Simulation summary

With r²SCAN+rVV10 with HSE06 band edges, we obtain for the Ag<sub>W</sub> defect in 2H-WS<sub>2</sub> (optimal growth conditions for doping, Ag at -0.12 eV and W at -2.59 eV on a chemical-potential scale where the pure elements are 0) (remark: a lower state may be missing; not checked against measurements) a defect formation energy of the -2 charge state for E<sub>F</sub> at the valence band edge of 5.95 eV and a defect formation energy of the -3 charge state for E<sub>F</sub> at the valence band edge of 7.70 eV.
With PBE0-D3(BJ), we obtain for the gas-phase reaction SnMe3(NEt2) → SnMe3 + NEt2 a R(Sn-N_LG) in the reactant, LG = leaving group of 2.054 Å, a summed Wiberg-Mayer bond order to the departing ligand of 0.78, a relaxed force constant (1/compliance constant) of the scissile bond of 245 N/m, a q<sub>Bader</sub>(leaving ligand) in the reactant of -0.56 e and an electronic dissociation energy to unrelaxed fragments of 274 kJ/mol.
Calculations on cyclo[CH(SiH)CHCHCHCH] adsorbed on Co/Si-terminated CoSi2(110) with RPBE//rev-vdW-DF2 (remark: the same calculation in rev-vdW-DF2 missed its lab check) yield a formation energy referenced to gas-phase SiH<sub>4</sub>, CH<sub>4</sub> and H<sub>2</sub> of 6.56 eV.
With HSE06 on r²SCAN+rVV10 geometries, we obtain for a free-standing (010) film of 8 cation layers cut from polar orthorhombic (Pmn21) HfO2 (indexed on a 3.4 × 5.1 × 3.8 Å cell, bare) (remark: not checked against measurements; it may have no barrier to the lower form; only metastable; the k-mesh can miss a band edge) a mean ionization potential (IP) of the top and bottom surfaces of 9.00 eV, an electron affinity χ (two-surface average) of 3.17 eV and a theoretical band-gap energy (counting any surface states) of 5.82 eV.
With HSE06 on r²SCAN+rVV10 geometries, we obtain for 3R-type bilayer BN with stacking sequence Ab-Bc (bottom-up stacking notation, uppercase anions) (remark: not checked against measurements; the conduction edge is a shallow state that may depend on the vacuum's width) a Γ-valley conduction band edge E<sub>c</sub> relative to the vacuum level on the upper side of -0.759 eV, a CBM weight on layer 1 from the bottom of 43 % and a CBM weight on layer 2 from the bottom of 57 %.
Calculations on gaseous SiHMeCl⁺ (singlet, cation of: chlorohydrido(methyl)silicon) with ωB97X-D3(BJ) yield a Si–H distance (center to ligand) of 1.467 Å, a distance between Si and C of 1.810 Å, a distance between Si and Cl of 1.955 Å, an angle subtended at Si by C and Cl of 122 degrees, an angle subtended at Si by C and H of 123 degrees and an angle subtended at Si by Cl and H of 115 degrees.
With ωB97M-V//ωB97X-D3(BJ), we obtain for the gas-phase protolysis SiH2Cl2 + (CH3)2NNH2 → SiHCl2NHN(CH3)2 + H2 a ΔH of reaction at 298 K of -69.0 kJ/mol, a reaction Gibbs energy Δ<sub>r</sub>G at 100 °C and 1 bar of -50.4 kJ/mol, a reaction Gibbs energy Δ<sub>r</sub>G at 200 °C and 1 bar of -45.2 kJ/mol, a reaction Gibbs energy Δ<sub>r</sub>G at 300 °C and 1 bar of -40.3 kJ/mol and a reaction Gibbs energy Δ<sub>r</sub>G at 400 °C and 1 bar of -35.6 kJ/mol.
With r²SCAN+rVV10, we obtain for an unsupported 8-cation-layer (011) slab cleaved from ferroelectric o-Hf<sub>0.5</sub>Zr<sub>0.5</sub>O<sub>2</sub> (Pca21) (c as the polar axis, Hf and Zr alternating plane by plane, 2 O removed from each face of the 37 Å² slab cell with 2 F added for each one) (remark: not checked against measurements) a mean metal–ligand bond distance ⟨d⟩ in metal layer 1 numbered from the positive polar face of 2.053 Å, a mean metal–ligand bond distance ⟨d⟩ in metal layer 2 numbered from the positive polar face of 2.126 Å, a mean metal–ligand bond distance ⟨d⟩ in metal layer 3 numbered from the positive polar face of 2.127 Å, a mean metal–ligand bond distance ⟨d⟩ in metal layer 4 numbered from the positive polar face of 2.128 Å, a mean metal–ligand bond distance ⟨d⟩ in metal layer 5 numbered from the positive polar face of 2.122 Å and a mean metal–ligand bond distance ⟨d⟩ in metal layer 6 numbered from the positive polar face of 2.130 Å.
Calculations on Ir (No. 225) with RPBE on rescaled r²SCAN geometries (remark: not checked against measurements) yield a ballistic conductance per cross-sectional area of the bulk crystal for [111] transport at room temperature of 1.88 ×10¹⁵ S/m².
With HSE06 + Boltzmann transport with a constant mean free path, we obtain for ScPdSn (No. 190) (after r2SCAN structural relaxation) (remark: not checked against measurements) a relative resistivity change in a transverse magnetic field (orbital effect, averaged over three axes, B times mean free path of 100 T nm) of 2.9 %, a relative resistivity change in a transverse magnetic field (orbital effect, averaged over three axes, B times mean free path of 1000 T nm) of 63 %, an orbital Δρ/ρ (B ∥ I, three-axis average, Bℓ = 100 T nm) of 0.83 % and an orbital Δρ/ρ (B ∥ I, three-axis average, Bℓ = 1000 T nm) of 15 %.
With RPBE//rev-vdW-DF2, we obtain for Al(C<sub>2</sub>H<sub>5</sub>)<sub>2</sub>Cl* → Al(C<sub>2</sub>H<sub>5</sub>)Cl* + C<sub>2</sub>H<sub>5</sub>* on Al/Ir-terminated IrAl(110) (remark: this method puts whole depositions too far uphill) a reaction energy with each species adsorbed separately of -0.42 eV.
Calculations on the C<sub>Si</sub>-Vac<sub>O</sub> complex in low quartz (SiO<sub>2</sub>) (charge -1, spin 1/2, about C1 symmetry, nucleus: Si with 4 O at 1.60 to 1.64 Å, 2.78 Å from the atom with the most spin) with HSE06 (remark: the isotropic part lacks core polarization) yield a ²⁹Si principal hyperfine coupling constant (smallest in magnitude) of -54.5 MHz, a median-magnitude eigenvalue of A(²⁹Si) of -55.0 MHz and a ²⁹Si A-tensor eigenvalue of greatest magnitude of -65.5 MHz.